Computed values

Compound, System, Theory, Remark, Ionization potential (IP) [eV]
Sc₂Sb₂S₃Te₃, atomically thin sheet, HSEsol, doubtful, 5.4
In2SbCl, sheet, r2SCAN, doubtful, 5.1
GeSe, atomically thin sheet, PBEsol, -, 4.3
Sb₂Te₃, atomically thin sheet, PBEsol, -, 5.0
GeBiSbTe₄, atomically thin sheet, HSE06@PBE, doubtful, 5.3
InGaS2, sheet, PBEsol, doubtful, 6.2
VS2, sheet, r2SCAN, -, 6.3
InSe, atomically thin sheet, RPBE, -, 5.8
SnSe₂, atomically thin sheet, PBE, -, 6.0
MnBi₂S₄, "atomically thin sheet, +1% biaxial strain in its plane", revTPSS, -, 5.7
WSSe, sheet, r2SCAN, -, 5.5
ordered ZrSe₁.₅S₀.₅, atomically thin sheet, LDA, -, 5.8
MoS₂, "atomically thin sheet, +2.4% biaxial strain in its plane", HSE06@PBE, -, 5.9
PbSeO₃, "atomically thin sheet, +0.75% biaxial strain in its plane", PBE0@PBE, -, 7.2
CdZnF4, "sheet, +3.6% uniaxial strain along a shortest lattice vector", PBE+SOC, -, 8.6
Bi₂Sb₄Se₃Te₆, "atomically thin sheet, +1% biaxial strain in its plane", HSE06, -, 5.5
PtSe₂, "atomically thin sheet, +2% biaxial strain in its plane", RPBE, -, 5.6
NbOBrI, "sheet, -1.5% biaxial strain in its plane", rVV10, doubtful, 5.5
Sn₂Ge₂Se₅S₃, "atomically thin sheet, +1.2% biaxial strain in its plane", PBE, doubtful, 6.0
MoSSe, "atomically thin sheet, -3% biaxial strain in its plane", r2SCAN, -, 5.7
Ga₄TeSe₂S, atomically thin sheet, r2SCAN, doubtful, 5.6
SnS2, "sheet, +4.5% biaxial strain in its plane", HSE06@PBE, -, 7.6
ordered Hf₀.₅Zr₀.₅S₂, "atomically thin sheet, +1.5% biaxial strain in its plane", PBE, -, 6.5
WCrO₆, atomically thin sheet, revTPSS, doubtful, 9.0
BiAsSe₂Te, "atomically thin sheet, +2% biaxial strain in its plane", TPSS, doubtful, 6.0
ordered SnS₁.₅Se₀.₅, atomically thin sheet, HSE06@PBE, doubtful, 6.8
GeScSbTe₄, atomically thin sheet, PBEsol, doubtful, 5.5
BiSbS₃, atomically thin sheet, PBE0@PBE, -, 7.0
CdI₂, atomically thin sheet, PBEsol, -, 6.3
ordered ZrS₁.₂₅Se₀.₇₅, "atomically thin sheet, +3.2% biaxial strain in its plane", HSE06@PBE, -, 6.6
W₂MoS₃Se₃, "atomically thin sheet, +1.2% uniaxial strain in its plane, at right angles to a shortest lattice vector", PBEsol, doubtful, 5.4
BiInSb₂Te₆, "atomically thin sheet, +1.2% biaxial strain in its plane", PBE+D3, doubtful, 5.0